First-principles data

DFT-r2SCAN run on LuN (lutetium nitride) (space group Fm-3m, No. 225), (100) face (remark: on (100), next to Lu and N) finished: E_a(H2* dissociation, r2SCAN) = 0.44 eV, energy barrier for dissociating gaseous H2 on the surface (r²SCAN) = 0.357 eV, H2 dissociated-state energy with the fragments next to each other (r2SCAN meta-GGA) = 0.10 eV, H2 dissociation TS energy (r2SCAN) = 0.36 eV
DFT-r2SCAN run on ScNbO2 (scandium niobium oxide) (space group P21/m, No. 11), (001) face (remark: on the Nb side of (001), next to Nb) finished: E_a(H2* dissociation, r2SCAN) = 0.03 eV, H2 dissociation TS energy (r2SCAN) = -0.69 eV, H2 dissociated-state energy with the fragments next to each other (r2SCAN meta-GGA) = -1.83 eV
DFT-r2SCAN run on Y6SnS4 (yttrium tin sulfide) (space group Cmcm, No. 63), (130) face (remark: on (130), next to Y) finished: E_a(H2* dissociation, r2SCAN) = 0.07 eV, H2 dissociated-state energy with the fragments next to each other (r2SCAN meta-GGA) = -1.17 eV, H2 dissociation TS energy (r2SCAN) = -0.13 eV
DFT-r2SCAN run on HfGaGe (hafnium gallium germanide) (space group Cmcm, No. 63), (010) face (remark: on (010), next to Hf) finished: E_a(H2* dissociation, r2SCAN) = 0.90 eV, energy barrier for dissociating gaseous H2 on the surface (r²SCAN) = 0.617 eV, H2 dissociation TS energy (r2SCAN) = 0.62 eV